DFT results

Q: What does PBEsol give for an Ag dopant on a Zn site (site 1 of 2) in BeZn₃O₄ (Pmn2₁) (1-in-12 replacement)?
A: The net spin magnetisation per cell is 0.999 Bohr magnetons and the largest atomic spin magnetic moment is 0.297 Bohr magnetons.

Q: What does HSE06 give for an As dopant on a Si site in La₂PdSi₃ (P6/mmm) (1-in-12 replacement)?
A: The near-Fermi-level density of states (DOS, window half-width ≈ 0.4 eV) is 0.329 states/eV per atom.

Task: estimate the HSE06 result for a neutral Ba vacancy (7-fold site) in Ba4BiI5 (Immm) (30-atom cell, from the pure elements) (remark: doubtful: it includes the strain energy of another functional's geometry).
Answer: E_f 4.4 eV

Task: estimate the r²SCAN result for a neutral Al-on-W antisite in W₂Al₅ (P4/mbm) (42-atom supercell, W-rich conditions) (remark: doubtful).
Answer: E_f 0.2 eV

Q: What does r²SCAN give for a (112̄0)-oriented surface of CoPdNi₂ (P6̄m2) (7.7 Å thin film)?
A: The near-Fermi-level density of states (DOS, window half-width ≈ 0.2 eV) is 0.936 states/eV per atom, the electron spin polarization in an energy window around EF is -67.62 % and the largest atomic spin magnetic moment is 2.133 Bohr magnetons.

Task: estimate the r²SCAN+rVV10 result for a neutral Co vacancy (next to 12 Co) in TaCo7 (Fm-3m) (32-atom cell) (remark: doubtful).
Answer: net spin magnetisation per cell 37.05 Bohr magnetons

Q: What does HSE06 give for a (1 1 0)-oriented surface of Sc₂HfIn (P4/mmm) (4.6 Å thin film)?
A: The calculated band gap Eg is 0.0 eV.

Q: What does r²SCAN give for a Rh dopant on a Ti site in ilmenite nickel titanium trioxide (1-in-8 replacement) (remark: not the ground state)?
A: The substitution energy is 7.7 eV.

Q: What does MACE-MPA-0 (machine-learned potential) give for Ti6In2O (P-3m1) (remark: without LO-TO splitting)?
A: The ω_max(Γ) is 442 cm⁻¹.

Q: What does rev-vdW-DF2 give for Pd₂NiTe₆ (P3̄1m)?
A: The near-Fermi-level density of states (DOS, window half-width ≈ 0.4 eV) is 0.499 states/eV per atom.

Task: estimate the r²SCAN result for the (001) surface of Zr2O (P42/mnm) (9.8 Å film).
Answer: calculated band gap Eg 0.0 eV

Task: estimate the r²SCAN+SOC result for a Sb dopant on a Ge site (9-fold site) in Pd₃Ni₄Ge₄ (Imm2) (1-in-12 replacement).
Answer: near-Fermi-level density of states (DOS, window half-width ≈ 0.4 eV) 0.412 states/eV per atom

Task: estimate the r²SCAN0 result for PbCd₅S₃Se₃ (Cm).
Answer: calculated largest Eg near the Fermi energy 2.600 eV and calculated occupied-unoccupied gap 2.600 eV

Q: What does LDA give for an Al dopant on a Si site (site 5 of 6) in Si₃GeSn₂ (P3m1) (1-in-18 replacement)?
A: The near-Fermi-level density of states (DOS, window half-width ≈ 0.4 eV) is 0.150 states/eV per atom.

Task: estimate the PBEsol result for the neutral S vacancy (next to 2 Pb, 3 Rb and 1 Th) in Rb₂ThPbS₄ (P2/m) (32-atom simulation cell, with respect to the elemental phases).
Answer: E_f 3.6 eV

Q: What does r²SCAN+D3(BJ)-ATM give for Cd substituting for Al (site 1 of 2) in In3AlAs4 (Pm) (1 in 4) (remark: doubtful)?
A: The net spin magnetisation per cell is 0.250 Bohr magnetons and the largest atomic spin magnetic moment is 0.056 Bohr magnetons.

Q: What does PBEsol give for the neutral As vacancy (site 4 of 5) in Al₈PAs₅Sb₂ (Cm) (periodic cell with 32 atoms) (remark: doubtful)?
A: The net spin magnetisation per cell is 0.110 Bohr magnetons and the largest atomic spin magnetic moment is 0.020 Bohr magnetons.

Q: What does HSE06 give for a Fe dopant on a Ti site (site 4 of 7) in HfTi₇C₄N₄ (R3m) (14.3% Fe doping)?
A: The net spin magnetisation per cell is 1.024 Bohr magnetons and the largest atomic spin magnetic moment is 1.198 Bohr magnetons.

Task: estimate the r²SCAN result for Y2Rh2Au (P4/mbm).
Answer: atomic volume 20 A^3/atom

Task: estimate the r²SCAN+SOC result for a neutral interstitial C atom in AuSn₃Te₄ (R3m) (periodic cell with 32 atoms).
Answer: near-Fermi-level density of states (DOS, window half-width ≈ 0.4 eV) 0.379 states/eV per atom

Task: estimate the r²SCAN+rVV10 result for Ba₃Mg₂ (P4/mmm).
Answer: near-Fermi-level density of states (DOS, window half-width ≈ 0.2 eV) 0.980 states/eV per atom

Q: What does N12-SX give for Ta₆PdPt (Pm3̄)?
A: The atomic volume is 17 A^3/atom.

Q: What does LDA give for the neutral Al vacancy (next to 6 Al, 4 Pt and 4 Ru) in RuRhPt₂Al₄ (P4mm) (32-atom simulation cell, with respect to the elemental phases) (remark: doubtful: it includes the strain energy of another functional's geometry)?
A: The E_f is 3.5 eV.

Task: estimate the r²SCAN result for a (1 0 0)-oriented surface of CdHgOSe (Pca2₁) (13.4 Å thin film).
Answer: ionisation energy 5.6 eV

Task: estimate the BEEF-vdW result for SrIrGe₃ (I4mm).
Answer: near-Fermi-level density of states (DOS, window half-width ≈ 0.4 eV) 0.366 states/eV per atom

Task: estimate the r²SCAN result for the (100) surface of FePtCu2 (I-4m2) (3.7 Å film).
Answer: magnetic moment 1.0 Bohr magnetons per atom

Task: estimate the r²SCAN result for lanthanum monogermanide (LaGe) (P2₁/m).
Answer: unit-cell edge length a 4.627 Å, lattice parameter b 4.127 Å, unit-cell parameter c 6.129 Å, density ρ 6.481 g/cm^3, average nearest-neighbour interatomic distance 2.943 Å and average distance from Ge to its 2 nearest neighbors 2.711 Å

Task: estimate the WC result for a (0 1 0)-oriented surface of Sr₂Bi₂O₂Te₃ (C2/m) (6.4 Å thin film) (remark: doubtful: it includes the strain energy of another functional's geometry).
Answer: γ_surf 0.7 J m⁻²

Task: estimate the PET-OMAD-S (machine-learned potential) result for a (101̄1)-oriented surface of V₂WMo₂ (R3̄m) (3.6 Å thin film).
Answer: γ_surf 3.1 J m⁻²

Q: What does PBEsol+D3(BJ) give for a 2D form of AlGeTe₃ (P3̄1m) (2 ML)?
A: The electron affinity (EA) is 4.0 eV.

Task: estimate the PBEsol result for a (1 1 0)-oriented surface of NbMo₈ (I4/mmm) (6.7 Å thin film).
Answer: γ_surf 3.2 J m⁻²

Q: What does rMS-RPBEl give for Mg₂YPd₅ (I4/mmm)?
A: The near-Fermi-level density of states (DOS, window half-width ≈ 0.4 eV) is 0.329 states/eV per atom.